orthorhombic Ba2SSe [#59], at 600 K
functional: r2SCAN+rVV10
lattice thermal conductivity κL: 2.6 W/(m·K)
monoisotopic lattice thermal conductivity: 2.6 W/(m·K)
lattice thermal conductivity at a crystallite size of 100 nm: 1.8 W/(m·K)
phononic thermal diffusivity: 2.1 mm²/s
volumetric heat capacity at constant volume: 1.20 MJ/(m³ K)
anharmonic phonon linewidth as a percentage of phonon frequency (weighted by heat capacity): 4.3

Ag2BeSnS4 [I-42m], at 300 K
functional: DFT (r2SCAN)
lattice thermal conductivity κL: 1.1 W/(m·K)
monoisotopic lattice thermal conductivity: 1.1 W/(m·K)
lattice thermal conductivity at a crystallite size of 100 nm: 0.91 W/(m·K)
phononic thermal diffusivity: 0.64 mm²/s
volumetric heat capacity at constant volume: 1.74 MJ/(m³ K)
anharmonic phonon linewidth as a percentage of phonon frequency (weighted by heat capacity): 5.3

rhombohedral PrRbSe2 [#166], at 300 K
functional: r2SCAN+rVV10
κL,a: 3.7 W/(m·K)
lattice thermal conductivity along the b axis: 3.7 W/(m·K)
lattice thermal conductivity along the c axis: 2.0 W/(m·K)

tetragonal Ga2S2Te [#109], at 300 K
functional: r2SCAN+rVV10
κL,a: 4.3 W/(m·K)
lattice thermal conductivity along the b axis: 4.3 W/(m·K)
lattice thermal conductivity along the c axis: 4.5 W/(m·K)

Sm2TiO5 [Pnma], at 600 K
functional: DFT (r2SCAN)
lattice thermal conductivity κL: 3.6 W/(m·K)
monoisotopic lattice thermal conductivity: 3.6 W/(m·K)
lattice thermal conductivity at a crystallite size of 100 nm: 2.6 W/(m·K)
phononic thermal diffusivity: 1.3 mm²/s
volumetric heat capacity at constant volume: 2.71 MJ/(m³ K)
anharmonic phonon linewidth as a percentage of phonon frequency (weighted by heat capacity): 4.8

monoclinic BaFe2O14P4 [#15], at 600 K
functional: r2SCAN+U
κL,a: 1.3 W/(m·K)
lattice thermal conductivity along the b axis: 0.93 W/(m·K)
lattice thermal conductivity along the c axis: 1.2 W/(m·K)

tetragonal CoMg14MnO16 [#123], at 300 K
functional: r2SCAN+U
κL,a: 26 W/(m·K)
lattice thermal conductivity along the b axis: 26 W/(m·K)
lattice thermal conductivity along the c axis: 27 W/(m·K)

triclinic AgCa2F6 [#2], at 300 K
functional: DFT (r2SCAN)
κL,a: 2.7 W/(m·K)
lattice thermal conductivity along the b axis: 2.8 W/(m·K)
lattice thermal conductivity along the c axis: 3.4 W/(m·K)

monoclinic Mg2Na3O16P5 [#13], at 600 K
functional: DFT (r2SCAN)
lattice thermal conductivity κL: 1.2 W/(m·K)
monoisotopic lattice thermal conductivity: 1.2 W/(m·K)
lattice thermal conductivity at a crystallite size of 100 nm: 1.2 W/(m·K)
phononic thermal diffusivity: 0.44 mm²/s
volumetric heat capacity at constant volume: 2.81 MJ/(m³ K)
anharmonic phonon linewidth as a percentage of phonon frequency (weighted by heat capacity): 7.6

LiNbO3-type MgO3Sn, at 300 K
functional: DFT (r2SCAN)
lattice thermal conductivity κL: 18 W/(m·K)
monoisotopic lattice thermal conductivity: 18 W/(m·K)
lattice thermal conductivity at a crystallite size of 100 nm: 8.9 W/(m·K)
phononic thermal diffusivity: 6.5 mm²/s
volumetric heat capacity at constant volume: 2.77 MJ/(m³ K)
anharmonic phonon linewidth as a percentage of phonon frequency (weighted by heat capacity): 1.0
observed: MgO3Sn (phase not stated): thermal conductivity = 0.0808 W/(cm K) (321.7 K, bulk density 5.18 g/cm3, water absorption 0.26%)

La2B8O15 [P2/c], at 600 K
functional: DFT (r2SCAN)
κL,a: 3.5 W/(m·K)
lattice thermal conductivity along the b axis: 4.2 W/(m·K)
lattice thermal conductivity along the c axis: 4.3 W/(m·K)

orthorhombic GaScSe5Sr2 [#36], at 300 K
functional: r2SCAN+rVV10
κL,a: 3.7 W/(m·K)
lattice thermal conductivity along the b axis: 1.1 W/(m·K)
lattice thermal conductivity along the c axis: 1.5 W/(m·K)